Calculated properties

Calculations on a freestanding (100)-oriented HfO₂ thin film 6 cation layers thick, cut from the ferroelectric orthorhombic Pca2_1 phase (polar axis ∥ c, biaxial strain ε = +1.5%, uncapped) with r²SCAN+rVV10 (remark: not checked against measurements; it may have no barrier to the lower form; only metastable) yield a surface energy γ (mean of both faces, relative to the equally strained crystal) of 1.97 J m⁻², a relative energy (unstrained monoclinic P21/c bulk taken as zero) of 598.3 meV per cation, an energy relative to the most stable structure found for this film of 49 meV per cation and a size of the vacuum-level shift from one face to the other of 0.00 eV.
Calculations on a free-standing (110) film of 6 cation layers cut from tetragonal (P42/nmc) Hf0.5Zr0.5O2 (indexed on a 3.6 × 3.6 × 5.2 Å cell, Hf and Zr in alternate planes, with 2 × (O added as a peroxide) on each face per 26 Å² cell) with LDA on r²SCAN+rVV10 geometries (remark: not checked against measurements; it may have no barrier to the lower form; only metastable) yield a surface energy γ (mean of both faces, relative to the crystal and free O2 at 0 K) of 1.74 J m⁻², a relative energy ΔE taking the bulk m-phase (P21/c) and isolated O₂ at 0 K as zero of 559.3 meV per cation, an oxygen adsorption energy E_ads per adatom in the peroxo configuration, with respect to the clean film and O₂ (exothermic if negative) of -0.367 eV and a size of the vacuum-level shift from one face to the other of 0.01 eV.